DFT results

* gadolinium-doped Al0.67Sc0.33N, rocksalt phase, doping level 2.08% of cation sites, fully relaxed, single Al31Sc16GdN48 SQS: HSE06 on r2SCAN+rVV10 geometries (remark: not checked against measurements; 4f levels left out) valence band offset relative to the wurtzite phase (anion-aligned) 1.25 eV, E_CBM − E_CBM(wurtzite), aligned at the anions -1.03 eV
* zinc blende AlN with Nd on 16.7% of the cation sites, stress-free, one quasi-random Al40Nd8N48 cell: HSE06 on r2SCAN+rVV10 geometries (remark: not checked against measurements; 4f levels left out) valence band offset relative to the wurtzite phase (anion-aligned) -0.07 eV, E_CBM − E_CBM(wurtzite), aligned at the anions -0.34 eV
* Mg/O co-substituted zinc-blende Al0.75Sc0.25N with cation-site Mg and anion-site O fractions of 2.08% and 2.08% respectively, fully relaxed, single Al35Sc12MgN47O SQS: HSE06 on r2SCAN+rVV10 geometries (remark: not checked against measurements) valence band offset relative to the wurtzite phase (anion-aligned) -0.11 eV, E_CBM − E_CBM(wurtzite), aligned at the anions -0.76 eV
* rock salt GaN with Yb on 8.33% of the cation sites, stress-free, one quasi-random Ga44Yb4N48 cell: HSE06 on r2SCAN+rVV10 geometries (remark: not checked against measurements; 4f levels left out) valence band offset relative to the wurtzite phase (anion-aligned) 0.37 eV, E_CBM − E_CBM(wurtzite), aligned at the anions -1.01 eV
* layered hexagonal (held flat) AlN with Zn on 4.17% of the cation sites and Hf on 4.17% of the cation sites, stress-free, one quasi-random Al44Zn2Hf2N48 cell: HSE06 on r2SCAN+rVV10 geometries (remark: not checked against measurements) valence band offset relative to the wurtzite phase (anion-aligned) 0.88 eV, E_CBM − E_CBM(wurtzite), aligned at the anions 0.20 eV
* rock salt Ga0.75Sc0.25N with La on 2.08% of the cation sites, stress-free, one quasi-random Ga35Sc12LaN48 cell: HSE06 on r2SCAN+rVV10 geometries (remark: not checked against measurements) valence band offset relative to the wurtzite phase (anion-aligned) 0.73 eV, E_CBM − E_CBM(wurtzite), aligned at the anions -0.40 eV
* rock salt GaN with Er on 50% of the cation sites, stress-free, one quasi-random Ga24Er24N48 cell: HSE06 on r2SCAN+rVV10 geometries (remark: not checked against measurements; 4f levels left out) valence band offset relative to the wurtzite phase (anion-aligned) 0.59 eV, E_CBM − E_CBM(wurtzite), aligned at the anions 0.03 eV
* NaCl-type AlN with magnesium substituting for 8.33% of the cations and oxygen for 8.33% of the anions, fully relaxed, single Al44Mg4N44O4 SQS: HSE06 on r2SCAN+rVV10 geometries (remark: not checked against measurements) valence band offset relative to the wurtzite phase (anion-aligned) 0.68 eV, E_CBM − E_CBM(wurtzite), aligned at the anions 1.52 eV
* Al0.67Sc0.33N in the sodium chloride structure with Ca occupying 18.8% of the cation positions and 6.25% of the N positions left vacant to balance the charge, fully relaxed, single Al23Sc16Ca9N45 SQS: HSE06 on r2SCAN+rVV10 geometries (remark: not checked against measurements) valence band offset relative to the wurtzite phase (anion-aligned) 0.53 eV, E_CBM − E_CBM(wurtzite), aligned at the anions 0.08 eV
* zb-Al0.67Sc0.33N:B with B on 8.33% of cation sites, fully relaxed, single Al28Sc16B4N48 SQS: HSE06 on r2SCAN+rVV10 geometries (remark: not checked against measurements) valence band offset relative to the wurtzite phase (anion-aligned) 0.23 eV, E_CBM − E_CBM(wurtzite), aligned at the anions -0.54 eV
* rs-GaN with 18.8% Ti and 6.25% charge-compensating vacancies on the cation sites, fully relaxed, single Ga36Ti9N48 SQS: HSE06 on r2SCAN+rVV10 geometries (remark: not checked against measurements) valence band offset relative to the wurtzite phase (anion-aligned) -0.30 eV, E_CBM − E_CBM(wurtzite), aligned at the anions -0.96 eV
* gallium-doped Al0.67Sc0.33N, rocksalt phase, doping level 16.7% of cation sites, fully relaxed, single Al24Sc16Ga8N48 SQS: HSE06 on r2SCAN+rVV10 geometries (remark: not checked against measurements) valence band offset relative to the wurtzite phase (anion-aligned) 0.99 eV, E_CBM − E_CBM(wurtzite), aligned at the anions -0.90 eV